adsorbed ClF<sub>3</sub> on bare Al(111), coverage 0.91 per nm², reacted: split into Cl (on Al) and 3 × F (on Al), 3 Cl-F bonds opened; rev-vdW-DF2; shortest bond from adsorbate F to surface Al: 1.67 Å